| compound | space group | functional | mean electron mass [m_e] |
|---|---|---|---|
| orthorhombic Ba5N5Ta | Pbcm, no. 57 | DFT (r2SCAN) | 0.52 |
| C14H14CdO8 | P-1 | r²SCAN+rVV10 | 7.00 |
| triclinic C16H12N2O4PbS | P-1, no. 2 | r²SCAN+rVV10 | 6.90 |
| La2CuS4 | P21/c | DFT (r2SCAN) | 3.00 |
| trigonal I6Mg2Mn | P-31m, no. 162 | r²SCAN+U+rVV10 | 1.30 |
| orthorhombic Cl2GeS | Pnna, no. 52 | r²SCAN+rVV10 | 0.67 |
| tetragonal ClCuK4O15V5 | P4, no. 75 | DFT (r2SCAN) | 20.00 |
| rhombohedral Ba3NaNbO6 | R-3c, no. 167 | DFT (r2SCAN) | 1.20 |
| BaCu4S3 | Cmcm | DFT (r2SCAN) | 0.33 |
| tetragonal ordered Cs0.5Rb0.5YbBi | P4mm, no. 99 | r²SCAN+rVV10 | 0.46 |
| triclinic lanthanum orthoborate | P-1, no. 2 | DFT (r2SCAN) | 14.00 |
| CsK2Sn2Cl7 | Imm2 | r²SCAN+rVV10 | 0.55 |
| C5H11ClN4O | P21 | r²SCAN+rVV10 | 3.20 |
| monoclinic Br4Tl | C2/m, no. 12 | r²SCAN+rVV10 | 2.10 |
| monoclinic Br4CsCuK | P21/m, no. 11 | r²SCAN+rVV10 | 2.80 |
| monoclinic Ba2F10Mg2Mn | C2/m, no. 12 | r²SCAN+U | 0.58 |
| Na6VBr6Cl2 | Fm-3m | r²SCAN+U+rVV10 | 2.40 |
| C10H15LiO2S | P-1 | r²SCAN+rVV10 | 7.20 |
| tetragonal F8HgInLi2 | I-4m2, no. 119 | DFT (r2SCAN) | 7.80 |
| cubic ordered K0.25Li0.75NiF3 | Im-3, no. 204 | r²SCAN+U | 8.80 |
| triclinic Ba4O26Ti11 | P1, no. 1 | DFT (r2SCAN) | 11.00 |
| tetragonal Br7Cd2Rb3 | I4/mmm, no. 139 | r²SCAN+rVV10 | 0.40 |
| orthorhombic BeO3Se | Pbca, no. 61 | DFT (r2SCAN) | 2.70 |
| Ru2SbAs3 | Pm | DFT (r2SCAN) | 0.76 |